Computed values

electron-induced dipolar dissociation of gaseous ZnCl(OH) into Cl⁻ and Zn(OH)⁺ by ωB97M-V//ωB97X-D3(BJ) (remark: not checked against measurements) -> thermochemical threshold Eth(0 K) 9.56 eV
a-In–Ga–Zn–O with cation ratio In:Ga:Zn = 2:1:2, In atom (with a share of the trapped electrons; neighbours O at 2.16, 2.26, 2.28, 2.34 and 2.65 Å; nearest metal Ga at 2.59 Å; 4.85 Å from the defect) at interstitial H (charge -1; as a hydroxyl; nearest metals Zn at 2.3 Å, Ga at 2.5 Å, Ga at 2.5 Å, Zn at 2.6 Å and Zn at 2.8 Å) by HSE06 ΔSCF on r2SCAN geometries (remark: not checked against measurements; a learned potential made the glass; metals trap two of the electrons, and in HSE06 such forms are almost never as stable as charge +1; without the cell's charged background, about 0.2 eV higher per unit of positive charge) -> indium 3d core-level binding energy minus its mean value in the film without defects -0.19 eV
amorphous InGaZnO₄, Zn atom (neighbours O at 1.88, 1.92, 2.06 and 2.08 Å; nearest metal Zn at 3.03 Å; 2.51 Å from the defect) at interstitial H (charge +1; as a hydroxyl; nearest metals Zn at 2.5 Å, Ga at 2.5 Å, In at 2.6 Å, In at 3.4 Å and In at 3.4 Å) by r2SCAN ΔSCF (remark: not checked against measurements; a learned potential made the glass; without the cell's charged background, about 0.2 eV higher per unit of positive charge) -> zinc 2p core-level binding energy minus its mean value in the film without defects 0.02 eV
gaseous Mo(NtBu)H, name: (tert-butylimido)hydridomolybdenum by PBE0-D3(BJ)//ωB97X-D3(BJ) (remark: not checked against measurements) -> ionization energy without geometry relaxation 7.47 eV, ionization energy (adiabatic) 6.47 eV, electron affinity (vertical) 0.59 eV